{"compound": "ZnAl2SiO6", "space_group": "P-3m1", "system": "neutral Si-on-Zn antisite, 40-atom cell, from the pure elements", "method": "PBE+D3", "remark": "doubtful: it includes the strain energy of another functional's geometry", "formation energy [eV]": 0.38}
{"compound": "NbSbF", "space_group": "R3m", "method": "GGA-PBEsol", "volume [Å³ per atom]": 19.9}
{"compound": "Mn₄S₅O₃", "space_group": "Pm", "method": "GGA-PBEsol", "remark": "not the ground state", "mean distance from O to its 3 nearest neighbours [Å]": 1.928, "mean distance from S to its 3 nearest neighbours [Å]": 2.290}
{"compound": "niobium tungsten selenide (NbWSe₄)", "space_group": "C2/m", "method": "r2SCAN+D3(BJ)", "density of states within about 0.4 eV of the Fermi level [states/eV per atom]": 0.431}
{"compound": "Sn₂Si₆C₇Ge", "space_group": "P3m1", "system": "neutral point defect V_Si (site 1 of 6), 48-site supercell", "method": "AM05", "density of states within about 0.4 eV of the Fermi level [states/eV per atom]": 0.191}
{"compound": "Ga₃PSb₂", "space_group": "P3m1", "system": "point defect S_P (site 1 of 2), 1-in-6 replacement", "method": "vdW-DF-C09", "calculated gap between filled and empty levels [eV]": 0.000}
{"compound": "ytterbium carbide (YbC₆)", "space_group": "P6₃/mmc", "system": "neutral point defect V_C, 56-atom host supercell, C-rich regime", "method": "GGA-PBEsol", "remark": "doubtful", "formation energy [eV]": 3.09}
{"compound": "tantalum diarsenide", "space_group": "C2/m", "system": "point defect Nb_Ta, 16.7% Nb-doped", "method": "HSE", "calculated gap between filled and empty levels [eV]": 0.000}
{"compound": "GeC₂Si₃N₈", "space_group": "Pm", "method": "GGA-PBEsol", "volume [Å³ per atom]": 9.3}
{"compound": "Ga₃AlP₂As₂ (010) surface", "space_group": "Cm", "system": "t_film = 4.0 Å", "method": "MACE-MPA-0 (machine-learned potential)", "surface energy [J/m²]": 0.61}
{"compound": "SbInSeTe₂", "system": "sheet", "method": "DFT-LDA", "remark": "doubtful", "ionization energy [eV]": 5.03}
{"compound": "bcc indium", "method": "LAK", "remark": "doubtful", "density of states within about 0.4 eV of the Fermi level [states/eV per atom]": 0.562}